formula & symmetry & system & method & remark & result \\
\hline
LiLuS2 & R-3m, rhombohedral & neutral V_S, 28-atom cell, μi = μi(pure element) & r2SCAN+D3(BJ) & - & defect formation energy 5.36 eV \\
Al4Ge2La3 & C2/m, monoclinic & - & v2-sregTM & - & density of states within about 0.2 eV of the Fermi energy 0.358 states/eV per atom \\
Hf3N2O3 & Cm, monoclinic & Se_N (site 1 of 4), 1-in-8 replacement & GW (G₀W₀@r2SCAN) & - & calculated E_gap (HOMO-LUMO) 1.388 eV \\
Al3Hf3Rh2 & P-62m, hexagonal & neutral Rh_Hf, supercell size: 24 atoms & r2SCAN+D3(BJ)+SOC & - & density of states within about 0.4 eV of the Fermi energy 0.495 states/eV per atom \\
AlCa2Si (010) & Amm2, orthorhombic & 19.9 Å thick film & PBEsol+D3 & doubtful: it includes the strain energy of another functional's geometry & surface energy σ 1.09 J/m² \\
C3N5Nb8 & Amm2, orthorhombic & B_C (site 2 of 3), 1-in-6 replacement & r2SCAN+D3(BJ)-ATM & - & density of states within about 0.4 eV of the Fermi energy 0.461 states/eV per atom \\
AgLaNiSi2 & P4/nmm, tetragonal & neutral V_Ag, 30-atom cell, μi = μi(pure element) & PBEsol & - & defect formation energy 1.68 eV \\
Ir6Zn5Ge & Cmmm & (010) surface, 19.1 Å film & r2SCAN+SOC & - & work function 4.95 eV \\
PdCrO4 & I41md & (110) surface, 6.7 Å film & r2SCAN & - & mean nearest-neighbor separation 1.816 Å; extent of the slab's atomic coordinates along the surface normal 6.249 Å; minimum interatomic distance 1.682 Å \\
PbGe4O9 & C2 & neutral H interstitial, 28-atom cell & r2SCAN & - & largest atomic shift in the host crystal 0.299 Å \\
BiInSe2 (11-20) & R3m, rhombohedral & 4.2 Å thick film & optB86b-vdW & doubtful: it includes the strain energy of another functional's geometry & surface energy σ 0.39 J/m² \\
Co3Fe2PdPt & Cm, monoclinic & - & AM05 & doubtful: it includes the strain energy of another functional's geometry & enthalpy of formation 0.01 eV/atom \\